Calculations on CrO6SnY (No. 9) with r2SCAN+U yield a field gradient Vzz (Sn) of -9.46 ×10²¹ V/m² and a field gradient's asymmetry (Sn) of 0.56.
With DFT (r2SCAN), we obtain for Ti12PdZn3 (P4/mmm) a field gradient Vzz (Pd) of -2.31 ×10²¹ V/m², a field gradient's asymmetry (Pd) of 0.48, a quadrupole coupling size (Pd) of 36.9 MHz and a highest NQR line (Pd) of 10.6 MHz.
With DFT (r2SCAN), we obtain for La3Sn5Tl2 (No. 65) a field gradient Vzz (Tl) of 20.7 ×10²¹ V/m² and a field gradient's asymmetry (Tl) of 0.41.
Calculations on Al2CuZn6 (No. 12) with DFT (r2SCAN) yield a field gradient Vzz (Cu) of 3.42 ×10²¹ V/m², a field gradient's asymmetry (Cu) of 0.04, a quadrupole coupling size (Cu) of 18.2 MHz, a highest NQR line (Cu) of 9.09 MHz, a field gradient Vzz (Al) of 1.47 ×10²¹ V/m² and a field gradient's asymmetry (Al) of 0.81.
Calculations on BaGa2O3S (No. 44) with DFT (r2SCAN) yield a field gradient Vzz (Ga) of 5.09 ×10²¹ V/m², a field gradient's asymmetry (Ga) of 0.85, a quadrupole coupling size (Ga) of 21.1 MHz, a highest NQR line (Ga) of 11.7 MHz, a field gradient Vzz (S) of -8.76 ×10²¹ V/m² and a field gradient's asymmetry (S) of 0.79.
Calculations on C5H8F4N2O (No. 15) with r2SCAN+rVV10 yield a field gradient Vzz (O) of -19.6 ×10²¹ V/m², a field gradient's asymmetry (O) of 0.67, a quadrupole coupling size (O) of 12.1 MHz, a highest NQR line (O) of 3.39 MHz, a field gradient Vzz (N) of -19.3 ×10²¹ V/m² and a field gradient's asymmetry (N) of 0.37.
With r2SCAN+rVV10, we obtain for Sr6AsP2N (P21/c) a field gradient Vzz (As) of 7.32 ×10²¹ V/m², a field gradient's asymmetry (As) of 0.54, a quadrupole coupling size (As) of 55.1 MHz, a highest NQR line (As) of 28.8 MHz, a field gradient Vzz (P) of -1.85 ×10²¹ V/m² and a field gradient's asymmetry (P) of 0.50.
With DFT (r2SCAN), we obtain for GePt3Sr3 (No. 12) a field gradient Vzz (Ge) of 4.58 ×10²¹ V/m², a field gradient's asymmetry (Ge) of 0.08, a quadrupole coupling size (Ge) of 21.7 MHz and a highest NQR line (Ge) of 3.62 MHz.
Calculations on RhPdP (P4/nmm) with DFT (r2SCAN) yield a field gradient Vzz (Rh) of 0.22 ×10²¹ V/m², a field gradient's asymmetry (Rh) of 0.00, a field gradient Vzz (P) of -3.98 ×10²¹ V/m² and a field gradient's asymmetry (P) of 0.00.
Calculations on Ba2CaIn3Sn4 (No. 115) with DFT (r2SCAN) yield a field gradient Vzz (Ba) of -2.75 ×10²¹ V/m², a field gradient's asymmetry (Ba) of 0.74, a quadrupole coupling size (Ba) of 15.7 MHz, a highest NQR line (Ba) of 8.54 MHz, a field gradient Vzz (Ca) of -1.31 ×10²¹ V/m² and a field gradient's asymmetry (Ca) of 0.00.
With DFT (r2SCAN), we obtain for Mg4Rh3Zn (No. 139) a field gradient Vzz (Mg) of -0.50 ×10²¹ V/m², a field gradient's asymmetry (Mg) of 0.20, a quadrupole coupling size (Mg) of 2.41 MHz, a highest NQR line (Mg) of 0.717 MHz, a field gradient Vzz (Zn) of -2.41 ×10²¹ V/m² and a field gradient's asymmetry (Zn) of 0.00.
With r2SCAN+rVV10, we obtain for C10H8N2O2 (C2/c) a field gradient Vzz (O) of 25.1 ×10²¹ V/m², a field gradient's asymmetry (O) of 0.52, a quadrupole coupling size (O) of 15.6 MHz, a highest NQR line (O) of 4.45 MHz, a field gradient Vzz (N) of 3.21 ×10²¹ V/m² and a field gradient's asymmetry (N) of 0.11.
Calculations on Ag2Ga13 (No. 166) with DFT (r2SCAN) yield a field gradient Vzz (Ag) of -2.35 ×10²¹ V/m² and a field gradient's asymmetry (Ag) of 0.00.
Calculations on Pd4Y5Zn (No. 123) with DFT (r2SCAN) yield a field gradient Vzz (Zn) of 1.07 ×10²¹ V/m², a field gradient's asymmetry (Zn) of 0.00, a quadrupole coupling size (Zn) of 3.17 MHz and a highest NQR line (Zn) of 0.951 MHz.
With r2SCAN+U, we obtain for CoFe2O24P6V3 (No. 1) a field gradient Vzz (Co) of 10.0 ×10²¹ V/m², a field gradient's asymmetry (Co) of 0.29, a quadrupole coupling size (Co) of 102 MHz and a highest NQR line (Co) of 21.6 MHz.
Calculations on ZnGa4 (P4/mmm) with DFT (r2SCAN) yield a field gradient Vzz (Zn) of 0.43 ×10²¹ V/m², a field gradient's asymmetry (Zn) of 0.00, a quadrupole coupling size (Zn) of 1.26 MHz, a highest NQR line (Zn) of 0.379 MHz, a field gradient Vzz (Ga) of 2.16 ×10²¹ V/m² and a field gradient's asymmetry (Ga) of 0.06.